First-principles data

| Compound | Symmetry | Method | Remark | Result |
|---|---|---|---|---|
| Tl2MnO4 | No. 164 | r2SCAN+rVV10 | - | formation energy -1.22 eV per atom |
| SrLaNi2O4 | No. 139 | r2SCAN meta-GGA | the magnetic order is undecided | magnetic moment 0.00 μB per atom |
| PdAuGa4 | No. 166 | r2SCAN meta-GGA | - | bulk modulus 92 GPa |
| Bi2TcO5 | No. 15 | r2SCAN meta-GGA | - | volume 13.7 Å³ per atom |
| RaAg2GeS4 | No. 121 | r2SCAN meta-GGA | - | volume 24.5 Å³ per atom |
| Ba5IrGa5 | No. 187 | r2SCAN meta-GGA | - | magnetic moment 0.00 μB per atom |
| NiAs2O6 | No. 162 | r2SCAN meta-GGA | - | bulk modulus 177 GPa |
| RuOCl2 | No. 65 | DFT (PBE) | - | magnetic moment 0.00 μB per atom |
| LaPaOF5 | No. 38 | r2SCAN meta-GGA | - | magnetic moment 0.12 μB per atom |
| YBe2Si2 | No. 139 | r2SCAN meta-GGA | - | volume 14.8 Å³ per atom |
| InNbO3 | No. 227 | r2SCAN meta-GGA | - | volume 14.8 Å³ per atom |
| NaCrTiO4 | No. 11 | r2SCAN+rVV10 | - | bulk modulus 91 GPa |
| CuCoF6 | No. 12 | r2SCAN+U | - | density 4.04 g/cm³ |
| NaCu3S2 | No. 11 | r2SCAN meta-GGA | - | density 3.29 g/cm³; energy above competing phases 88 meV/atom; cohesive energy 3.57 eV/atom |
| Li2FeS2 | No. 156 | r2SCAN+rVV10 | - | theoretical least direct gap 0.65 eV |
| Na3(OH)2Br | No. 11 | DFT (PBE) | - | volume 20.2 Å³ per atom |